Computed values

According to B3LYP-D4/C-PCM with 12 explicit outer waters, [Co(C2H8N2)3]²⁺(aq) (octahedral, quartet, ligand bound by 6 amine N; ligand, in any protonation state: ethylenediamine) has a mean Co–N_amine distance of 2.191 Å, a no. of H-bonds donated to outer H₂O of 5 and a nHB accepted from outer-shell waters of 0.00.